Calculated properties

r2SCAN+U gives V2WO6 (P42/mnm) a Néel point of 143 K, a T_ord (mean field) of 233 K, a Curie-Weiss temperature θCW of 46 K, a magnon bandwidth of 87 meV, a maximum magnon velocity of 13 km s⁻¹ and a minimum spin-wave velocity of 9.8 km s⁻¹. In the lab, V2WO6 (P42/mnm) shows a Néel temperature of 117 K (trirutile). r²SCAN predicts that Ba3Mg4Sn4 (No. 71) has a dNN(Sn–Sn) of 2.94 Å, a first-neighbor distance r(Mg–Sn) of 2.98 Å and a first-neighbor distance r(Ba–Sn) of 3.57 Å. r2SCAN+U+rVV10 predicts that MnInIBr4 (No. 12) has a mean atomic volume of 36.1 Å³ per atom. r²SCAN predicts that BaCa4Ge3 (No. 123) has a free-carrier plasma frequency of 1.39 eV, a root-mean-square Fermi velocity of 2.56 ×10⁵ m/s, a product of resistivity and mean free path of 69.1 ×10⁻¹⁶ Ω m², a minimum plasma energy ħω_p of 0.88 eV, a largest principal value of ωp of 1.58 eV and a ρλ along the most favorable axis of 53.1 ×10⁻¹⁶ Ω m². r²SCAN predicts that SrAuZn (Pnma) has an elastic tensor component C11 of 39.4 GPa, an elastic tensor component C12 of 42.9 GPa, an elastic tensor component C13 of 34.3 GPa, an elastic tensor component C22 of 85.9 GPa, an elastic tensor component C23 of 57.5 GPa and an elastic tensor component C33 of 70.8 GPa. r2SCAN+rVV10 predicts that In2SnAs3 (No. 44) has a density of states at the Fermi energy of 0.20 per eV per atom. r²SCAN predicts that ordered Hf0.25Zr0.75N (No. 221) has a heat of formation of -1.92 eV per atom. r2SCAN+rVV10 predicts that Cs2RbAlSb2 (No. 72) has a CBM effective mass of 0.21 m0. r2SCAN+rVV10 shifted to the HSE06 gap gives CoTeCl (C2/m) a calculated blueshift of the absorption onset from the bandgap of 0.36 eV, a photon energy at which the direct absorption coefficient reaches 10 μm⁻¹ of 2.13 eV, an α_direct at λ = 589 nm of 7.0 per μm and a theoretical maximum power conversion efficiency of a 0.5 μm thick solar cell from direct absorption of 18.4 %. r²SCAN gives Ta4C3 (No. 160) a shear elastic modulus of 174 GPa, an elastic modulus of 438 GPa, a negative ratio of transverse to axial strain of 0.26, a ρ of 14.7 g/cm^3, a B of 299 GPa and an elastic anisotropy (universal index) of 0.12. r²SCAN predicts that Co3Ir2 (R-3m) has an average Bader volume per Co atom of 10.7 Å³ and an average Bader volume per Ir atom of 15.3 Å³. r2SCAN+rVV10 predicts that C10H6N4O4S2 (No. 14) has a b-axis hole effective mass of 1.1 m0 and an a-axis hole mass mh,a of 1.5 m0. r²SCAN predicts that MgCu3Si2 (No. 71) has a ħω_p (intraband, unscreened) of 5.63 eV, a minimum unscreened plasma energy over polarizations of 5.13 eV, a lowest plasmon energy of 16.72 eV, a plasmonic figure of merit −ε′/ε″ at 633 nm of 0.42, an absorptance averaged over the solar spectrum in the opaque limit of 36 % and a VLT (10 nm film) of 41 %. r²SCAN gives Sr2MgAu4Ge3 (No. 115) a density of states at the Fermi energy of 0.42 per eV per atom. r²SCAN predicts that Ba3ScTi2O9 (No. 164) has a bulk modulus of 151 GPa. r²SCAN predicts that Zr2Co3Ga (No. 194) has a bulk modulus of 144 GPa. r²SCAN gives Cs2Al(NO3)5 (No. 152) a mean atomic volume of 15.3 Å³ per atom. r²SCAN predicts that Sr2NF (No. 141) has a convex hull distance ΔE_hull of 17 meV atom⁻¹, an atomisation energy per atom of 4.37 eV per atom and a ρ of 4.57 g/cm^3. r2SCAN+rVV10 predicts that Li3NdPm2Te6 (C2/m) has an E(VB) − E(VB−1) of 0.07 eV. r2SCAN+rVV10 gives C24H34CoN2O10 (P-1) an on-site magnetic moment m_Co of 2.59 Bohr magnetons. r²SCAN gives KCa2(HPO4)(H2PO4)3·2H2O (No. 1) a heat of formation of -1.98 eV per atom. r²SCAN predicts that Sr3Cu3Zn8 (No. 71) has a mean atomic volume of 19.9 Å³ per atom. r²SCAN gives Ca2Ag3Ge2 (No. 12) an ε″ (interband, 3 eV) of 11 and an ε″ (interband, 5 eV) of 5.4. r²SCAN predicts that La(CO3)F (P-62m) has a mean atomic volume of 12.5 Å³ per atom.